DFT results

crystal, symmetry, case, functional, remark, surface energy [J/m²]
rhombohedral GaInLi3, R3m, "(11-20) surface plane, 4.6 Å film", DFT-PBE, -, 0.60
tetragonal InNi2La2, P4/mbm, "(100) surface plane, 11.3 Å film", DFT (LDA), doubtful: it includes the strain energy of another functional's geometry, 1.31
monoclinic Ti4CN, C2/m, "(100) surface plane, 13.4 Å film", MACE-MPA-0 (machine-learned potential), -, 2.01
ilmenite NaSbO3, R-3, "(11-20) surface, 10.7 Å film", DFT-PBEsol, -, 1.06
orthorhombic Ti2ZrHfN2, Cmmm, "(100) surface plane, 7.0 Å film", DFT-r2SCAN, doubtful: it includes the strain energy of another functional's geometry, 2.14
tetragonal Ni2KSe2, I4/mmm, "(101) surface plane, 7.4 Å film", DFT-PBEsol, -, 0.42
Hg3O2Cl2, P21/c, "(001) surface, 16.0 Å film", MACE-MPA-0 (machine-learned potential), "doubtful: the cells may differ in a second way, such as a distortion that only some of them made, so their differences needn't come from the stated change", 0.12
orthorhombic ordered Cd0.5Zn0.5O, Pmn2_1, "(100) surface plane, 6.8 Å film", DFT-PBEsol, -, 0.84
orthorhombic CdZn2S3, Cmc2_1, "(100) surface plane, 11.9 Å film", Stillinger-Weber (force field), -, 1.13
δ-WN, P-6m2, "(11-20) surface, 7.2 Å film", SevenNet-0 (machine-learned potential), -, 1.09
monoclinic HfAg2BaO4, C2/m, "(010) surface plane, 6.8 Å film", DFT-PBEsol, -, 0.41
orthorhombic AlGa2As3, Imm2, "(010) surface plane, 18.1 Å film", DFT (LDA), doubtful: it includes the strain energy of another functional's geometry, 0.78
Hf2NiCu, Amm2, "(010) surface, 8.1 Å film", DFT-PBEsol, -, 2.07
orthorhombic V3GeN, Cmcm, "(110) surface plane, 8.6 Å film", PET-OMAD-S (machine-learned potential), -, 2.34
rhombohedral MoLiC2, R-3m, "(11-20) surface plane, 6.1 Å film", DFT-r2SCAN, -, 0.97
orthorhombic ordered Ba1.5Sr0.5Bi, Immm, "(100) surface plane, 8.0 Å film", DFT-PBE, -, 0.40